Relaxed structures from a DFT study of interstitial H in amorphous In-Ga-Zn oxide (In:Ga:Zn = 1:1:2)

They can include metastable forms and reference structures, such as a clean host or a free molecule. Learned potentials proposed many of the starting structures, and made any amorphous part.

A periodic cell (Ga18HIn18O90Zn36, charge -1), relaxed in r2SCAN:
163
Lattice="12.9094 0 0 0 12.9094 0 0 0 12.9094" pbc="T T T"
O 7.366 9.076 0.048
Ga 7.247 2.861 0.054
O 5.985 1.516 0.23
O 5.919 6.214 0.162
Ga 9.106 8.491 0.216
O 2.654 10.508 0.39
O 4.198 3.731 0.464
In 10.87 5.762 0.54
O 9.064 6.713 0.541
Zn 3.767 12.03 0.503
O 2.587 7.34 0.593
O 0.625 0.197 0.693
O 1.084 4.704 0.737
Ga 3.528 8.936 0.668
O 5.712 11.741 0.804
Zn 11.863 12.296 0.928
O 11.093 3.713 1.027
Ga 11.992 9.035 0.967
O 3.34 0.896 1.197
Zn 7.514 5.846 1.164
Zn 6.304 9.974 1.389
O 8.677 0.409 1.547
O 7.275 3.935 1.528
O 10.217 9.196 1.49
In 0.895 6.708 1.643
H 10.573 11.892 1.684
Ga 1.662 0.828 2.024
Zn 4.967 1.634 2.04
In 2.854 4.13 2.027
O 4.744 8.986 2.032
O 0.429 8.689 2.125
Zn 7.013 12.518 2.113
In 12.648 3.932 2.4
O 11.871 6.044 2.447
O 1.289 2.553 2.63
O 7.46 10.673 2.866
Zn 9.843 0.965 2.967
Zn 6.125 4.575 2.971
O 4.348 5.453 3.028
O 6.914 6.47 2.961
In 9.568 10.377 3.144
O 1.525 5.398 3.24
O 6.194 0.874 3.313
O 3.885 2.722 3.32
In 5.038 7.419 3.344
O 11.667 10.608 3.534
O 11.748 0.982 3.563
O 2.047 12.855 3.592
Zn 0.054 9.279 3.912
O 8.977 2.338 3.973
Zn 8.169 7.191 4.145
O 9.679 12.226 4.305
Ga 7.277 1.93 4.387
O 11.738 4 4.364
O 9.278 8.74 4.405
Ga 11.594 12.208 4.361
Zn 2.581 1.555 4.482
Zn 2.916 5.683 4.511
Zn 6.466 10.294 4.537
O 6.362 3.533 4.631
O 9.479 5.863 4.633
In 11.58 6.211 4.592
Zn 2.88 11.416 4.579
Zn 9.575 3.94 4.72
O 6.102 8.419 4.879
O 1.526 10.066 4.884
O 4.845 11.39 4.871
Ga 4.626 3.149 5.009
O 3.508 7.42 5.044
In 12.302 2.176 5.204
O 12.837 7.801 5.226
Ga 5.399 0.06 5.644
O 4.24 1.487 5.737
O 3.41 4.293 5.7
O 7.138 0.712 5.801
Zn 1.851 8.266 5.757
O 1.344 2.087 5.933
Zn 8.672 12.427 5.938
O 12.401 12.431 5.97
O 7.808 10.573 6.1
Ga 8.934 9.056 6.179
Zn 0.783 11.018 6.426
O 8.957 4.125 6.608
In 4.899 8.108 6.576
O 2.52 12.03 6.643
O 11.119 6.201 6.701
O 10.978 2.126 6.779
Zn 2.067 3.732 6.833
O 8.2 7.479 6.796
Ga 9.291 5.93 6.861
O 3.06 9.266 7.048
O 10.466 9.347 7.174
Zn 11.397 0.359 7.447
Zn 1.729 0.752 7.409
In 11.973 7.899 7.507
Ga 3.847 10.985 7.489
O 5.308 12.302 7.463
O 9.623 12.595 7.623
O 1.058 7.332 7.816
Zn 6.825 10.959 7.776
Ga 9.783 3.082 7.854
O 5.699 6.676 7.905
O 5.385 9.717 7.908
O 0.281 10.232 8.15
O 3.134 5.075 8.369
Zn 10.125 10.761 8.357
O 0.06 0.74 8.542
Zn 5.111 1.002 8.542
O 1.142 3.64 8.475
Zn 7.467 7.154 8.712
O 5.184 2.904 8.812
Zn 1.264 5.658 8.823
O 8.969 5.903 8.803
O 3.055 0.979 8.909
In 1.862 9.024 8.851
O 8.653 2.213 9.031
O 11.024 3.849 9.013
Ga 4.403 6.151 9.037
O 8.246 10.912 9.058
Zn 12.575 2.627 9.169
O 3.255 10.882 9.348
Zn 12.874 11.809 9.313
In 3.227 3.21 9.429
In 8.543 0.151 9.458
O 11.616 7.027 9.495
O 3.543 7.801 9.473
Ga 10.533 5.528 9.717
Zn 6.883 2.8 9.803
O 11.022 11.593 9.84
O 6.557 0.755 9.927
In 4.879 9.41 9.992
O 6.801 8.234 10.212
Ga 2.874 12.546 10.191
O 4.265 5.577 10.824
O 1.182 5.84 10.807
O 5.968 10.896 10.849
O 1.27 8.777 10.908
In 7.843 10.058 10.932
O 1.157 12.189 10.871
Zn 12.713 7.363 11.015
O 12.706 2.631 11.186
O 2.523 2.816 11.282
In 2.792 7.099 11.416
Zn 10.986 10.582 11.38
O 6.565 3.779 11.479
O 10.622 4.994 11.491
O 9.674 9.226 11.521
O 3.967 0.094 11.581
O 8.393 12.272 11.562
Zn 0.276 0.863 11.807
Zn 1.133 4.08 11.798
In 6.125 12.739 11.788
O 4.38 8.57 11.937
In 10.8 2.936 12.01
Zn 6.198 7.706 12.014
Zn 1.237 10.469 12.002
O 8.821 2.217 12.218
Ga 5.19 4.782 12.216
O 11.076 0.674 12.372
Zn 3.785 1.971 12.458
Ga 9.282 0.469 12.749
O 12.305 10.496 12.763
O 12.146 7.414 12.887

A periodic cell (Ga18HIn18O90Zn36, charge -1), relaxed in HSE06:
163
Lattice="12.9094 0 0 0 12.9094 0 0 0 12.9094" pbc="T T T"
Ga 7.246 2.87 0.04
O 7.367 9.074 0.046
O 5.947 6.214 0.14
O 5.991 1.519 0.199
Ga 9.102 8.492 0.217
O 2.664 10.511 0.395
O 4.205 3.747 0.463
Zn 3.78 12.037 0.492
In 10.88 5.765 0.553
O 9.087 6.723 0.575
O 2.573 7.361 0.58
O 0.63 0.21 0.697
O 1.109 4.714 0.741
Ga 3.529 8.939 0.671
O 5.724 11.744 0.789
Zn 11.874 12.295 0.933
O 11.129 3.73 1.041
Ga 11.983 9.027 0.967
O 3.348 0.905 1.182
Zn 7.521 5.849 1.158
Zn 6.306 9.977 1.39
O 8.695 0.382 1.532
O 7.266 3.94 1.514
O 10.21 9.216 1.481
In 0.908 6.709 1.645
H 10.602 11.903 1.745
Ga 1.678 0.841 2.012
Zn 4.968 1.648 2.027
In 2.873 4.145 2.023
O 4.753 8.965 2.025
O 0.415 8.677 2.12
Zn 7.022 12.517 2.103
In 12.682 3.949 2.403
O 11.901 6.04 2.447
O 1.303 2.561 2.617
O 7.463 10.672 2.867
Zn 9.834 0.952 2.974
Zn 6.14 4.588 2.979
O 4.365 5.476 3.03
O 6.921 6.482 2.963
In 9.563 10.372 3.149
O 1.552 5.403 3.224
O 6.212 0.898 3.275
O 3.89 2.744 3.314
In 5.053 7.428 3.363
O 11.741 0.969 3.59
O 11.642 10.585 3.577
O 2.069 12.867 3.573
Zn 0.054 9.267 3.909
O 8.971 2.333 3.976
Zn 8.238 7.154 4.1
O 9.667 12.215 4.308
Ga 7.271 1.928 4.379
O 11.784 3.998 4.366
O 9.261 8.743 4.403
Ga 11.576 12.195 4.374
Zn 2.577 1.569 4.469
Zn 2.94 5.68 4.507
Zn 6.464 10.296 4.541
O 6.359 3.53 4.632
O 9.533 5.841 4.581
In 11.607 6.192 4.596
Zn 2.875 11.42 4.57
Zn 9.588 3.93 4.726
O 6.058 8.44 4.899
O 1.523 10.066 4.878
O 4.845 11.407 4.851
Ga 4.627 3.152 5.006
O 3.504 7.416 5.055
In 12.29 2.171 5.202
O 12.845 7.776 5.219
Ga 5.383 0.057 5.653
O 4.239 1.49 5.717
O 3.401 4.281 5.699
Zn 1.849 8.272 5.745
O 7.123 0.698 5.778
O 1.324 2.075 5.922
Zn 8.66 12.418 5.941
O 12.38 12.407 5.981
O 7.813 10.555 6.111
Ga 8.934 9.036 6.179
Zn 0.781 11.012 6.425
O 8.967 4.134 6.611
In 4.874 8.115 6.583
O 2.517 12.027 6.643
O 11.111 6.201 6.696
O 10.968 2.13 6.768
Zn 2.041 3.714 6.808
O 8.212 7.458 6.796
Ga 9.299 5.924 6.899
O 3.046 9.265 7.056
O 10.454 9.317 7.196
Zn 11.384 0.364 7.44
Zn 1.708 0.742 7.411
In 11.953 7.873 7.533
Ga 3.83 10.984 7.501
O 5.295 12.294 7.457
O 9.609 12.593 7.633
O 1.029 7.336 7.843
Zn 6.811 10.937 7.771
Ga 9.779 3.077 7.855
O 5.675 6.691 7.906
O 5.36 9.717 7.915
O 0.299 10.237 8.155
O 3.14 5.075 8.387
Zn 10.103 10.755 8.361
O 0.043 0.741 8.546
Zn 5.095 0.991 8.546
O 1.154 3.635 8.469
Zn 7.45 7.145 8.71
O 5.17 2.897 8.795
Zn 1.279 5.655 8.833
O 8.96 5.895 8.823
O 3.043 0.974 8.91
In 1.851 9.02 8.851
O 8.638 2.203 9.012
O 11.011 3.844 9.015
Ga 4.391 6.167 9.048
O 8.227 10.919 9.064
Zn 12.581 2.638 9.183
Zn 12.876 11.807 9.316
In 8.516 0.152 9.445
In 3.225 3.205 9.406
O 3.255 10.885 9.355
O 11.593 7.011 9.512
O 3.534 7.817 9.478
Ga 10.519 5.511 9.742
Zn 6.867 2.803 9.783
O 11.035 11.557 9.835
O 6.545 0.752 9.919
In 4.872 9.419 9.995
O 6.792 8.246 10.203
Ga 2.871 12.546 10.193
O 4.28 5.625 10.838
O 1.197 5.85 10.813
O 1.266 8.779 10.904
In 7.834 10.054 10.926
O 5.97 10.89 10.858
O 1.161 12.19 10.873
Zn 12.719 7.353 11.016
O 12.708 2.636 11.201
O 2.56 2.845 11.266
In 2.789 7.119 11.415
Zn 10.986 10.559 11.38
O 6.556 3.778 11.467
O 10.614 4.981 11.513
O 9.651 9.23 11.522
O 8.391 12.3 11.538
O 3.974 0.092 11.569
Zn 0.263 0.856 11.811
Zn 1.158 4.084 11.804
In 6.126 12.738 11.777
O 4.372 8.584 11.935
In 10.819 2.938 12.05
Zn 6.184 7.724 12.01
Zn 1.239 10.467 12.012
O 8.839 2.239 12.238
Ga 5.194 4.793 12.211
O 11.075 0.679 12.383
Zn 3.804 1.98 12.446
Ga 9.278 0.481 12.736
O 12.301 10.488 12.768
O 12.132 7.414 12.886
